Calculated properties

amorphous InGaZnO4 of low density (4.75 g/cm³), Ga atom (bonded to 4 O; 3.17 Å from the defect) at interstitial H (charge -1; as H on metal; nearest metals In at 1.9 Å, In at 1.9 Å, Ga at 3.2 Å, Ga at 3.2 Å and Zn at 3.3 Å) by r²SCAN (remark: such values missed their lab check; a learned potential made the glass; usually not the lowest form at this charge; includes a lasting rearrangement of the glass) -> quadrupole interaction constant C_Q of the ⁷¹Ga nucleus -12.7 MHz, quadrupole asymmetry parameter η 0.10
vitreous SiO2, reaction Si-O + HF → Si-F + H-O of one molecule with one Si-O bond, attack on Si bonded to 4 O, cleaving one 1.65 Å bond to O that bridges 2 Si at 157°, site chosen for low product energy by r2SCAN on r2SCAN+rVV10 geometries (remark: not checked against measurements; a learned potential made the glass) -> relative energy ΔE of the reactant complex (free gas + empty glass = 0) -0.12 eV
clean copper (111) surface, MoCl5 adsorbed on a full inhibitor layer of acetic acid (bound by AcOH → C2H3O2* + ½ H2; 6.7 per nm²), less one molecule per cell,, supercell area of 1.48 nm² by rev-vdW-DF2//r2SCAN+rVV10 (remark: not checked against measurements; it binds more strongly between the inhibitors; the adsorbed precursor is ionized, so this holds only at about one per cell) -> molecular E_ads, negative for exothermic adsorption -1.13 eV
the reaction cyclo[C(CH2CH3)(O)CHCHCHCH]* → (EtCp)* + O* on Ru(0001) by optB88-vdW//rev-vdW-DF2 (remark: the same calculation in rev-vdW-DF2 missed its lab check) -> reaction barrier measured from the adsorbed reactant 0.11 eV
polar Pca2₁ orthorhombic HfO2, (101) film biaxially strained by 0%, P reversal in 32 f.u., lowest path found, path unconstrained by GGA-PBEsol (remark: not checked against measurements) -> energy barrier to polarisation reversal, ΔEb 60.0 meV per formula unit
Mo(110)-(2×1)-O (θ = 1/2, 3-fold hollow sites), surface Mo atom (bonded to 2 O and 10 Mo, and to O of the adsorbate; 1.1 Å below the adsorbate-free surface's top heavy atom) beside reacted Si(OEt)4 (split into C6H15O3Si (on Mo and O) and C2H5O (on Mo)), θ = 0.89 nm⁻² by r2SCAN+rVV10 (remark: other products may be lower) -> shortest Mo-O bond distance 2.03 angstrom, largest bond length d(Mo–O) 2.13 angstrom, min. Mo-Mo bond distance 2.69 angstrom, maximum bond distance r_max(Mo–Mo) 3.24 angstrom, d(Mo–O_ads) 2.22 angstrom
Si, Ga-In pair (Ga_Si–In_Si), charge -1, spin 1/2, about C3v symmetry, nucleus: Si with 3 Si at 2.33 to 2.34 Å and 1 In at 2.52 Å, 4.2 Å from the atom with the most spin, mean of 3 alike by PBEsol on HSE06 geometries -> net spin within the atom's Voronoi cell 0.031 electrons
β-Si3N4 (P63/m), interstitial O, charge +1, spin 1/2, about C1 symmetry, nucleus: N with 3 Si at 1.71 to 1.75 Å, 2.7 Å from the atom with the most spin by PBEsol on HSE06 geometries -> ¹⁴N Fermi contact hyperfine constant 5.13 MHz, ¹⁴N anisotropic hyperfine constant b (A∥ = a + 2b) 2.56 MHz, ¹⁴N NQCC -1.98 MHz, net spin within the atom's Voronoi cell 0.048 electrons
the reaction W(N(CH3)2)* → W* + N(CH3)2* on Si-terminated tetragonal WSi2(112) by RPBE//rev-vdW-DF2 (remark: this method puts whole depositions too far uphill) -> energy change of the surface reaction, each species adsorbed on its own 0.75 eV
α-Ga2O3 (R-3c), Al substituting for Ga, neutral charge state, isotropic average by HSE06 (partly with r2SCAN force constants) + T-matrix and Boltzmann transport (remark: the same calculation in r2SCAN missed its lab check) -> defect density required to reduce the lattice thermal conductivity by 10% at 300 K 5e+20 cm^-3
amorphous Al2O3 with 7.2 F per nm², top Al atom (originally bonded to 2 O and 2 F) carrying 3 acac (the surface has 3 F fewer), 1.11 nm² cell by r2SCAN+rVV10 (remark: a state may be metastable; crowded by its periodic images; one patch of a glass that a learned potential made; the surface is metastable, as it has a lower form) -> Bader charge on Al 2.61 e, net Bader charge of all ligands -2.62 e, displacement of the Al atom toward the vacuum 1.87 angstrom, shortest Al–surface bond length 1.81 angstrom, number of surface atoms still bonded to the Al atom 1
MgRh6As4 (P-6m2), r2SCAN-relaxed structure by r2SCAN+SOC + Boltzmann transport with a constant relaxation time (remark: the same calculation in r2SCAN missed its lab check on Hall coefficients for a constant mean free path) -> ordinary Hall coefficient R0 at 295 K in a weak field parallel to a (negative for electron-like carriers) 0.569 ×10⁻¹⁰ m³/C, 295 K low-field ordinary Hall coefficient (B along c, electrons negative, holes positive) 5.48 ×10⁻¹⁰ m³/C, ordinary RH at 295 K (low-field limit, directional average, negative if electron-like) 2.21 ×10⁻¹⁰ m³/C
NiSi (102) (Pnma), outer planes as cut: Ni/Si/Ni/Si2 at depths of 0.0/0.5/0.6/0.9 Å, axes: 5.2 × 3.4 × 5.6 Å by r2SCAN+rVV10//rev-vdW-DF2 (remark: not checked against measurements) -> surface energy σ 2.34 J m-2
overall reaction Ta(CH3O)5 (g) + 5 AlI3 (g) → Ta (s) + 5 Al(CH3O)I2 (g) + 5/2 I2 (g) by optB88-vdW//rev-vdW-DF2 (remark: this method missed its lab check, putting depositions too far uphill) -> ZPE-uncorrected reaction energy (electronic energies only) 4.58 eV, Gibbs free energy change at 200 °C for gaseous reactants and products each at 1 bar 3.33 eV, Gibbs free energy change at 300 °C for gaseous reactants and products each at 1 bar 3.07 eV, Gibbs free energy change at 400 °C for gaseous reactants and products each at 1 bar 2.82 eV